First-principles data

DFT-r2SCAN predicts that ScIn5Y2N8 (space group Pm) has a D_calc of 7.245 g/cm^3, a nearest-neighbor distance averaged over all atoms of 2.315 Å, a cell length a of 5.730 Å, a lattice constant b of 3.347 Å, a unit cell dimension c of 11.02 Å and a lattice angle β of the conventional cell of 99.55 degrees.

PBE+D3 gives the (110) surface of zinc-blende InSb (space group F-43m) (7.0 Å film) an ionization potential of 4.4 eV. As measured, it has an ionisation energy of 4.77 eV (single crystal, (110) face, photoelectric threshold).

DFT-r2SCAN predicts that N substituting for O in cubic Ag2O (space group Pn-3m) (1 in 8) has an energy of substitution of 3.2 eV.

DFT-PBE predicts that a V_Sn^{0} center in monoclinic SnSi3Ge4 (space group Cm, #8) (pure-element reservoirs, 32-atom supercell) (remark: doubtful) has a defect formation enthalpy ΔHf of 1.8 eV.